First-principles data

Q: What does r2SCAN give for ordered Cd₀.₇₅Zn₀.₂₅O (Pm)?
A: The lattice constant a is 5.603 Å, the lattice constant b is 3.491 Å, the lattice constant c is 6.149 Å, the density is 6.442 g/cm³, the mean distance to the nearest neighbour is 2.078 Å and the β of the conventional cell is 90.40 °.

Q: What does r2SCAN give for MgZr₃Ti₂ (P4/mmm)?
A: The lattice constant a is 3.051 Å, the lattice constant c is 13.71 Å, the density is 5.122 g/cm³ and the mean distance to the nearest neighbour is 3.008 Å.

Q: What does PBEsol give for BaGd₂O₃ (C2/m)?
A: The lattice constant a is 6.092 Å, the lattice constant b is 3.502 Å, the lattice constant c is 8.914 Å, the density is 8.728 g/cm³, the mean distance to the nearest neighbour is 2.433 Å and the β of the conventional cell is 90.07 °.

Task: estimate the PBEsol result for Sc2AlN3 (Immm).
Answer: lattice constant a 3.061 Å, lattice constant b 4.419 Å, lattice constant c 9.157 Å, density 4.261 g/cm³, mean distance to the nearest neighbour 2.126 Å and shortest distance from N to its first shell of neighbours 2.092 Å

Task: estimate the PBEsol result for Zn₂VO₄ (C2/m).
Answer: lattice constant a 10.77 Å, lattice constant b 3.028 Å, lattice constant c 5.080 Å, density 5.221 g/cm³, mean distance to the nearest neighbour 1.886 Å and β of the conventional cell 109.4 °
In the lab, Zn2VO4 (Fd-3m) shows a density of 5200 kg/m³.

Q: What does r2SCAN give for MgCO₃ (P321) (uniaxial strain ε = -2% along [0001])?
A: The lattice constant a is 4.633 Å, the lattice constant c is 7.462 Å, the density is 3.028 g/cm³, the mean distance to the nearest neighbour is 1.450 Å, the shortest distance from Mg to its first shell of neighbours is 2.081 Å and the longest distance from Mg to its first shell of neighbours is 2.122 Å.
Experiment gives unstrained MgCO3 (R-3c) a density of 2958 kg/m³ (293 K).

Q: What does r2SCAN+D3(BJ) give for CaFCl (R-3m)?
A: The lattice constant a is 3.934 Å, the lattice constant c is 27.09 Å, the density is 2.594 g/cm³, the mean distance to the nearest neighbour is 2.442 Å and the mean distance from Ca to its 7 nearest neighbours is 2.520 Å.

Task: estimate the HSE06 result for PbCdSnS₃ (P3m1).
Answer: lattice constant a 4.072 Å, lattice constant c 9.928 Å, density 6.227 g/cm³, mean distance to the nearest neighbour 2.839 Å, shortest distance from S to its first shell of neighbours 2.753 Å and longest distance from S to its first shell of neighbours 2.982 Å